Calculated properties

Formula, Case, Theory, Remark, "In segregation energy from the middle of the slab, negative values favourable [eV per In]"
M-phase (P21/c) ZrO₂ (1̄11) film with 6 layers of metal ions and vacuum on both sides, "clean surfaces, 2 In substituting for Zr and 1 O vacancy per 44 Å² cell, dopants in the subsurface (second) cation layer", r2SCAN on r2SCAN+rVV10 geometries, the same calculation in r2SCAN+rVV10 missed its lab check; includes a move of the O vacancy to the surface, -0.275
isolated slab of 6 cation layers cleaved from bulk rutile TiO₂ (P42/mnm) along the (110) plane, "unpassivated slab, 2×1 in-plane supercell, 2 In in place of Ti and 1 missing O per 38 Å², dopants in the second cation plane", one-shot HSE06 on r2SCAN+rVV10 orbitals and geometries, the same calculation in r2SCAN+rVV10 missed its lab check, -0.162
a free-standing (100) film of 6 cation layers cut from β (C2/m) Ga2O3, "indexed on a 12.2 × 3.0 × 5.8 Å cell, 2×1 cell, bare, doped with 1 In for Ga per 35 Å² cell, dopants in the outermost cation layer", r2SCAN+rVV10, this method missed its lab check, -0.415